Computed values

first intermediate in the aqueous cleavage of the P-O bond of PH(O)(OCH2CH3)-OCH2CH3 by acid hydrolysis with H3O⁺, 3 further explicit waters, etchant at 1 mol/L, associative path; at this point: adduct
functional: ωB97M-V/SMD//B3LYP-D4
P-O WBO (bond to leaving group): 0.76
IAO partial charge of the central P: 1.93 e
net atomic charge of the leaving O from IAO population analysis: -0.69 e

second intermediate in the aqueous cleavage of the P-O bond of PH(O)(OCH2CH3)-OCH2CH3 by acid hydrolysis with H3O⁺, 3 further explicit waters, etchant at 1 mol/L, associative path; at this point: adduct
functional: ωB97M-V/SMD//B3LYP-D4
P-O WBO (bond to leaving group): 0.53
IAO partial charge of the central P: 1.94 e
net atomic charge of the leaving O from IAO population analysis: -0.69 e

second transition state in the aqueous cleavage of the P-O bond of PO(OH)2-OPO(OH)2 (a cluster model of phosphosilicate glass) by HF2⁻, 3 further explicit waters, etchant at 1 mol/L, associative path; at this point: H transfer
functional: ωB97M-V/SMD//B3LYP-D4
P-O WBO (bond to leaving group): 0.52
IAO partial charge of the central P: 2.26 e
net atomic charge of the leaving O from IAO population analysis: -0.98 e

first intermediate in the aqueous cleavage of the P-O bond of PO(OH)2-OPO(OH)2 (a cluster model of phosphosilicate glass) by HF, 3 further explicit waters, etchant at 1 mol/L, associative path; at this point: adduct
functional: ωB97M-V/SMD//B3LYP-D4
P-O WBO (bond to leaving group): 0.42
IAO partial charge of the central P: 2.25 e
net atomic charge of the leaving O from IAO population analysis: -0.99 e
Wiberg bond index (WBI) for the new P-F bond: 0.51